Crystal  Case  Theory  Remark  Result
a-GaZnO (Ga:Zn = 5:1)  O atom (bonded to 2 Ga and 1 Zn; 3.79 Å from the defect) at an O vacancy with one H 4.0 Å away (charge +1; as H on metal; the missing O was bonded to 3 Ga; the metals nearest to the vacant site are Ga at 1.7 Å, Ga at 2.1 Å, Ga at 2.4 Å, Ga at 3.0 Å and Ga at 3.4 Å)  HSE06 on r2SCAN geometries  such values missed their lab check; a learned potential made the glass; includes a lasting rearrangement of the glass  ¹⁷O quadrupole coupling C_Q (eQV_zz/h) 5.43 MHz
amorphous Ga-Zn oxide (Ga:Zn = 2:1)  O atom (bonded to 2 Ga and 1 Zn; 3.65 Å from the defect) at interstitial H (charge -1; as a hydroxyl; nearest metals Zn at 2.3 Å, Ga at 2.4 Å, Ga at 2.5 Å, Ga at 2.7 Å and Ga at 2.8 Å)  LAK on r2SCAN geometries  such values missed their lab check; a learned potential made the glass; metals trap two of the electrons; includes a lasting rearrangement of the glass  ¹⁷O quadrupole coupling C_Q (eQV_zz/h) 5.11 MHz
amorphous In-Ga-Zn oxide (In:Ga:Zn = 2:1:3)  O atom (bonded to 1 In, 1 Ga and 1 Zn; 2.62 Å from the defect) at an O vacancy with one H 3.6 Å away (charge -1; as H on metal; the missing O was bonded to 1 In, 2 Ga and 1 Zn; the metals nearest to the vacant site are Ga at 1.3 Å, In at 1.7 Å, Zn at 2.7 Å, Ga at 3.1 Å and Zn at 3.3 Å)  r2SCAN meta-GGA  such values missed their lab check; a learned potential made the glass; metals trap two of the electrons, and in HSE06 such forms are almost never as stable as charge +1  ¹⁷O quadrupole coupling C_Q (eQV_zz/h) 4.64 MHz; electric-field-gradient (EFG) asymmetry η 0.24
a-InGaO (In:Ga = 1:2)  O atom (bonded to 3 Ga; 3.73 Å from the defect) at interstitial H (charge -1; as H on metal; nearest metals Ga at 1.5 Å, In at 2.7 Å, Ga at 2.8 Å, Ga at 3.5 Å and Ga at 3.6 Å)  r2SCAN meta-GGA  such values missed their lab check; a learned potential made the glass; usually not the lowest form at this charge; includes a lasting rearrangement of the glass  ¹⁷O quadrupole coupling C_Q (eQV_zz/h) 4.63 MHz; electric-field-gradient (EFG) asymmetry η 0.77
amorphous Ga-Zn oxide (Ga:Zn = 1:1)  O atom (bonded to 2 Ga and 1 Zn at 1.86 to 1.93 Å), defect-free, quenched sample 7  r2SCAN with semicore states  such values missed their lab check; a learned potential made the glass  ¹⁷O quadrupole coupling C_Q (eQV_zz/h) 4.94 MHz
a-InGaZnO (In:Ga:Zn = 2:3:1)  O atom (bonded to 1 In and 2 Ga; 2.74 Å from the defect) at an O vacancy holding two H (charge 0; as two H on metals; the missing O was bonded to 1 In and 2 Ga; nearest metals Ga at 1.8 Å, In at 2.2 Å, Ga at 2.4 Å, Ga at 3.4 Å and Ga at 3.8 Å)  HSE06 on r2SCAN geometries  such values missed their lab check; a learned potential made the glass; the sign means little, as η is near 1  ¹⁷O quadrupole coupling C_Q (eQV_zz/h) 4.61 MHz
a-InGaO (In:Ga = 1:5)  O atom (bonded to 3 Ga at 1.84 to 1.96 Å), defect-free quenched configuration #8  LAK on r2SCAN geometries  such values missed their lab check; a learned potential made the glass  ¹⁷O quadrupole coupling C_Q (eQV_zz/h) 5.82 MHz